First-principles data

Calculations on Ti4IrRh in P4/mmm with r2SCAN+D3(BJ)-ATM+SOC yield a density of electronic states g(E) within roughly 0.2 eV on either side of the Fermi level of 0.385 states/eV per atom.

With LDA, we obtain for Nb$_3$Pd$_2$ in I4/mmm (+3% isotropic strain within the (001) plane) a density of electronic states g(E) within roughly 0.2 eV on either side of the Fermi level of 0.907 states/eV per atom.

Calculations on YScGa2 in Amm2 with PBEsol yield a density of electronic states g(E) within roughly 0.2 eV on either side of the Fermi level of 0.842 states/eV per atom, an avg. Fermi velocity v$_F$ of 2.877 10⁵ m/s, a G$_H$ of 44.72 GPa, a VRH Young's modulus of 112.4 GPa, a Voigt-Reuss-Hill Poisson ratio ν$_{VRH}$ of 0.257 and a longitudinal acoustic velocity (polycrystalline average) of 5.068 km/s.

Calculations on ZrTiPbO$_2$ in Cmcm with optB88-vdW yield a density of electronic states g(E) within roughly 0.2 eV on either side of the Fermi level of 0.623 states/eV per atom, an electron spin polarization in an energy window around E$_F$ of 32.74 % and a maximum atom-resolved spin moment of 0.591 μB.